First-principles data

When V$_{\mathrm{Cd}}$[0] (site 1 of 2) in Cd2 Mg2 S3 Te1 (space group R3m, No. 160) (32-atom supercell, referenced to the pure elements) is calculated with LDA (remark: doubtful: it includes the strain energy of another functional's geometry), the ΔE$_f$ is 3.70 eV. We ran r2SCAN on Ag$_{\mathrm{Mg}}$ in Cd1 Mg2 Te5 Zn2 (space group I$\bar{4}$m2, No. 119) (site fraction 1/10) and found that its substitutional energy is 2.67 eV. We ran HSE06+SOC on Ga2 In1 Sb3 (space group Cc, No. 9) and found that its calculated largest energy gap near the Fermi level is 0.393 eV and its calculated HOMO-LUMO gap is 0.393 eV. When the (010) surface plane of As1 Bi3 Se2 (space group C2/c, No. 15) (t$_{film}$ = 6.9 Å) is calculated with HSE06 (remark: doubtful: it includes the strain energy of another functional's geometry), the surface formation energy is 0.37 J m-2. We ran PBEsol on Ga1 Ge1 Mn6 (space group P$\bar{6}$m2, No. 187) and found that its lattice parameter a is 5.072 Å and its c-axis lattice parameter is 4.095 Å. When a 2D sheet of Ag1 Cl3 Co1 (space group Cmc2$_1$, No. 36) (layer count 2) is calculated with HISS (remark: not the ground state), the CBM depth below vacuum is 3.75 eV. We ran N12 on Ti4Ag5Au (space group Amm2) (remark: doubtful: it includes the strain energy of another functional's geometry) and found that its heat of formation is 0.07 eV/atom. When Co$_{\mathrm{Pt}}$ in Fe4 Pt1 (space group I4/m, No. 87) (site fraction 1/5) is calculated with HSE06, the D(E) averaged from about 0.4 eV below to about 0.4 eV above E$_F$ is 0.311 states/eV per atom, the spin polarization near the Fermi level is -27.73 %, the total magnetic moment per cell is 63.06 μB and the highest spin moment of any atom is 3.160 μB. We ran optPBE-vdW on the (001) surface plane of rock-salt neptunium arsenide (t$_{film}$ = 14.3 Å) (remark: doubtful: the cell isn't fully relaxed) and found that its surface formation energy is 0.96 J m-2. When the (110) surface plane of Ag1 Hf1 Zr2 (space group P4/mmm, No. 123) (t$_{film}$ = 4.4 Å) is calculated with r2SCAN, the average nearest-neighbour interatomic distance is 2.874 Å, the vertical distance between the film's topmost and bottommost nuclei is 2.137 Å and the min. internuclear distance is 2.853 Å. When Cu$_{\mathrm{Y}}$[0] in Cu1 Ni3 Y2 (space group P6$_3$/mmc, No. 194) (supercell size: 36 atoms) is calculated with PBEsol, the D(E) averaged from about 0.4 eV below to about 0.4 eV above E$_F$ is 0.618 states/eV per atom. We ran HSE06 on the (010) surface plane of Al1 Ga1 In2 Se6 (space group C2/c, No. 15) (t$_{film}$ = 8.2 Å) and found that its calculated direct gap E$_g$,dir is 1.371 eV. When the (11$\bar{2}$0) surface plane of LiO (lithium peroxide) (space group P$\bar{6}$m2, No. 187) (t$_{film}$ = 7.8 Å) is calculated with r2SCAN, the CBM depth below vacuum is 2.32 eV. We ran r2SCAN on V$_{\mathrm{O}}$[0] in SrGa$_2$O$_4$ (strontium gallate) (space group I$\bar{4}$2d, No. 122) (supercell size: 28 atoms) and found that its average nearest-neighbor outward relaxation at the defect site is -0.181 Å and its maximum host-atom displacement is 0.281 Å. When O$_{\mathrm{i}}$[0] in C4 Mo1 Ti6 V1 (space group R3m, No. 160) (24-atom supercell, referenced to the pure elements) is calculated with LDA (remark: doubtful: it includes the strain energy of another functional's geometry), the ΔE$_f$ is -6.72 eV. When a sheet of C3NH5Br is calculated with HSE06, the CBM depth below vacuum is 2.48 eV. When Ta$_{\mathrm{Ti}}$ (3-fold site) in Al2 C3 Hf2 Ti3 (space group R$\bar{3}$m, No. 166) (site fraction 1/12) is calculated with r2SCAN, the substitutional energy is 0.11 eV. We ran HSEsol on a film, in (110) orientation, of Ir1 Mo1 (film thickness ~10 Å, {100}-oriented with respect to the parent cubic axes, Cu in place of the outermost Ir) and found that its calculated band gap is 0.00 eV. When Ti5VPd3 (space group Fmm2) is calculated with r2SCAN, the heat of formation is -0.39 eV/atom. When the (101) surface plane of Fe1 Rh1 Ti4 (space group P4/mmm, No. 123) (t$_{film}$ = 8.6 Å) is calculated with PET-OMat-S (machine-learned potential), the surface formation energy is 2.06 J m-2. When Ru$_{\mathrm{Cd}}$ in sphalerite-type cadmium telluride (site fraction 1/16) is calculated with PBEsol, the total magnetic moment per cell is 1.978 μB and the highest spin moment of any atom is 1.080 μB. When Cu$_{\mathrm{Y}}$[0] in Cu1 Ge4 Pt3 Y2 (space group P$\bar{4}$m2, No. 115) (supercell size: 30 atoms) is calculated with r2SCAN, the average nearest-neighbor outward relaxation at the defect site is 0.003 Å and the maximum host-atom displacement is 0.079 Å. We ran HSE06 on Cr$_{\mathrm{Al}}$ in Al1 C1 Ti3 (space group R$\bar{3}$m, No. 166) (site fraction 1/7) and found that its substitutional energy is 2.71 eV. We ran HSE06 on the (110) surface plane of SnSe (tin monoselenide) (space group I4/mmm, No. 139) (t$_{film}$ = 9.1 Å) (remark: doubtful: it includes the strain energy of another functional's geometry) and found that its surface formation energy is 0.17 J m-2. We ran HSE06 on S$_{\mathrm{Te}}$ in Cd2 Se1 Te1 (space group I$\bar{4}$2d, No. 122) (site fraction 1/8) and found that its calculated HOMO-LUMO gap is 1.439 eV. When V$_{\mathrm{Ge}}$[0] (site 3 of 3) in Al3 Ba2 Ge4 Mg1 (space group P$\bar{4}$m2, No. 115) (30-atom supercell, referenced to the pure elements) is calculated with LDA (remark: doubtful: it includes the strain energy of another functional's geometry), the ΔE$_f$ is 2.13 eV. We ran PBEsol on La substituting for Ba in BaSc2ZrO6 (space group Pmn21) (1 in 4) and found that its total magnetic moment per cell is 1 μB and its highest spin moment of any atom is 0.075 μB. When V$_{\mathrm{Sr}}$[0] (site 2 of 3) in O1 Sn2 Sr6 (space group P2$_1$/c, No. 14) (supercell size: 36 atoms) is calculated with PBEsol (remark: doubtful), the total magnetic moment per cell is 2 μB. We ran MACE-MPA-0 (machine-learned potential) on the (110) surface plane of Mg1 Rh1 Zn1 Zr1 (space group F$\bar{4}$3m, No. 216) (t$_{film}$ = 6.8 Å) and found that its surface formation energy is 1.26 J m-2. When Au$_{\mathrm{V}}$ in L12 VCo$_3$ (site fraction 1/8) is calculated with LDA, the substitutional energy is 2.98 eV. We ran PBEsol on Ca$_{\mathrm{Ir}}$[0] in Ba1 Ca1 Ir2 N2 (space group P$\bar{4}$m2, No. 115) (24-atom supercell, referenced to the pure elements) (remark: doubtful) and found that its ΔE$_f$ is 0.85 eV. When Al3 Ni1 Y1 (space group Pnma, No. 62) is calculated with LDA, the D(E) averaged from about 0.4 eV below to about 0.4 eV above E$_F$ is 0.453 states/eV per atom.